Computed values

Q: What does GGA-PBEsol give for perovskite SrHfO3 ((001) film at +2% biaxial strain, space group Pnma, pseudocubic axes a ≤ b, single domain at 0 K and fixed strain) (remark: not checked against measurements)?
A: The relative permittivity normal to the film between −1 and +1 MV/cm is 28.3, the induced OOP polarization at a bias field of 1 MV/cm is 2.41 μC/cm2 and the capacitive energy density at 1 MV/cm (E ⊥ film plane) is 1.21 J/cm³.

Q: What does HSE give for a P-for-Ga substitution in gallium nitride (GaN) (ground-state structure at each charge state q) (remark: not checked against measurements)?
A: The Ω_rel for q = +2 with E_F at the valence-band maximum is -5.2 Å³, the V_rel (q = +2, E_F = CBM) is 7.0 Å³, the dE_f/dε_∥ ((001) biaxial strain, tension positive, charge state +2, E_F = E_VBM) is 50 meV/% and the strain derivative of the defect formation energy under uniaxial tension along [100], charge state +2, Fermi level at the VBM is 17 meV/%.

Q: What does a collision-limit estimate on r2SCAN-D4//PBE0-D3(BJ) give for the gas-phase reaction Co(dmamp)3 → Co(dmamp)2 + dmamp (dmamp: 1-dimethylamino-2-methyl-2-propoxo) (remark: not checked against measurements; a ground state's spin is unsure)?
A: The maximum possible log10 k∞ at 200 °C, k∞ in s⁻¹ is 3.9, the maximum possible log10 k∞ at 300 °C, k∞ in s⁻¹ is 6.8 and the maximum possible log10 k∞ at 400 °C, k∞ in s⁻¹ is 8.8.

Q: What does r2SCAN+rVV10 give for an isolated slab with 8 metal-atom layers built from bulk P21/c HfO₂ in the (-101) orientation (H₂O coverage of 1 per 35 Å² on each side) (remark: not checked against measurements)?
A: The tensile surface stress along the 5.18 Å in-plane lattice vector (compression negative) is 0.35 N/m, the tension-positive surface stress at right angles to the cell's 5.18 Å side is 2.21 N/m and the absolute in-plane shear surface stress parallel to the 5.18 Å cell edge is 0.01 N/m.

Task: estimate the PBE0-D3(BJ) result for the gas-phase reaction Si(OH)(OtBu)3 + NH3 → Si(NH2)(OH)(OtBu)2 + tBuOH.
Answer: modulus of the imaginary harmonic frequency of the transition structure 741 1/cm, N-H distance of the breaking bond at the TS 1.164 Å, Si-O distance of the breaking bond at the TS 2.137 Å, internuclear distance of the partially formed O-H bond in the activated complex 1.333 Å and internuclear distance of the partially formed Si-N bond in the activated complex 1.857 Å

Q: What does RPBE give for a single Cu adatom on θ-TaN(0001), with a full layer of NH in the places of the next N (remark: the same calculation in r2SCAN+rVV10 missed its lab check on metal adatoms; an idealized termination)?
A: The E_ad, free-atom reference (negative for exothermic adsorption) is -0.825 eV.

Task: estimate the r2SCAN+rVV10 on rescaled r2SCAN geometries result for hydrogen trapped by the tantalum vacancy in tantalum diboride (TaB₂) [No. 191] (remark: not checked against measurements; the real crystal is probably full of vacancies, unlike this ideal one).
Answer: common logarithm of the vacancy content per matrix atom that puts half of the H in H–vacancy complexes at 100 °C -16.4, common logarithm of the vacancy content per matrix atom that puts half of the H in H–vacancy complexes at 400 °C -9.6 and common logarithm of the vacancy content per matrix atom that puts half of the H in H–vacancy complexes at 800 °C -6.5

Task: estimate the ωB97M-V//ωB97X-D3(BJ) result for the dissociative (e,2e) reaction of gas-phase PtOBr₂ leading to neutral PtOBr and the Br⁺ ion (remark: not checked against measurements; includes a large, rough spin-orbit shift; a ground state's spin is unsure; spin-contaminated).
Answer: thermodynamic threshold (T = 0 K) 13.33 eV

Q: What does B2GP-PLYP-D3(BJ)//ωB97X-D3(BJ) give for the gas-phase dissociative ionization e⁻ + MgCl(NHtBu) → Mg(NHtBu)⁺ (rearranged) + Cl + 2 e⁻ (remark: not checked against measurements)?
A: The thermodynamic threshold (T = 0 K) is 11.44 eV.

Task: estimate the PBEsol on HSE06 geometries result for C on O's site in α-quartz SiO2 [P3221] (charge +1, spin 1/2, about C1 symmetry, nucleus: Si with 4 O at 1.59 to 1.67 Å, 2.84 Å from the atom with the most spin) (remark: this charge is never the stable one).
Answer: local spin population from Voronoi analysis 0.010 electrons

Task: estimate the r2SCAN ΔSCF on r2SCAN+rVV10 geometries result for a C atom (in C12H33HfN4; bonded to 3 H and C; one of 4 alike) of reacted Hf(NEtMe)4 (turned into C12H33HfN4 (with H from the slab, on O and Zr)) on OH-terminated m-ZrO₂(-111) (4.5 bridging OH nm⁻²) (surface coverage 0.75 nm⁻²) (remark: its lab check passed, but had no case like this; other products may be lower).
Answer: C 1s binding energy (referenced to the vacuum level of the adsorbate-free surface, calibrated to one measured line) 289.24 eV

Q: What does r²SCAN give for an O atom (bonded to 1 In and 3 Zn; 2.53 Å from the defect) at interstitial H (charge -1; as H on metal; nearest metals Zn at 1.7 Å, Zn at 1.7 Å, Zn at 1.8 Å, Zn at 2.8 Å and In at 3.2 Å) in amorphous In-Zn mixed oxide with a molar In-to-Zn ratio of 1:2 (remark: such values missed their lab check; a learned potential made the glass; it may ionize in a larger cell; usually not the lowest form at this charge)?
A: The ¹⁷O quadrupolar coupling constant C_Q is 2.52 MHz and the quadrupole asymmetry parameter η is 0.61.

Task: estimate the PBE0-D3(BJ)//ωB97X-D3(BJ) result for gaseous RuF2Cl2 (name: dichlorodifluororuthenium) (remark: not checked against measurements; a ground state's spin is unsure).
Answer: vertical ionization potential 10.31 eV, ionization energy (adiabatic) 10.13 eV, E(neutral) − E(anion) with both at the neutral equilibrium geometry 3.21 eV and adiabatic EA 4.45 eV

Q: What does scalar-relativistic r2SCAN give for a free pair of neutral fluorine and arsenic atoms (most stable electronic state found)?
A: The energy of the next electron configuration found above the lowest at 0.7 Å separation is 0.46 eV.

Q: What does HSE give for a near-interface Si dangling-bond defect backed by one Si and two O in SiO₂ on Si(001) (model 2) (0.9 Å into the amorphous SiO2 from interface 1, total charge -1, reaction: Si-H + H in a bond of the channel → bare Si + H2) (remark: one path at one site in one model; the bonds that change differ from those named; an end point may not be fully relaxed; the path dips below its end; this method missed its lab check)?
A: The energy of the final state relative to the neutral dangling bond alone, H2 in the gas and an electron at the conduction edge of Si is 0.92 eV.

Task: estimate the transition-state theory on ωB97M-V//r2SCAN+rVV10 result for tricarbonyl(trimethylenemethane)ruthenium adsorbed on a full inhibitor layer of benzenethiol (bound by PhSH + NH2* → C6H5S* + NH3; 3.4 per nm²) on a-Si₃N₄ with an areal density of 4.3 per nm² for NH₂ and 4.3 per nm² for NH (surface cell area 1.16 nm², p = 10 Pa) (remark: not checked against measurements; one patch of a glass that a learned potential made; the slab has a lower form; with estimated vibrations).
Answer: log10 of the equilibrium fractional coverage of the molecular (non-dissociated) precursor state at 250 °C, ignoring its reactions -8.9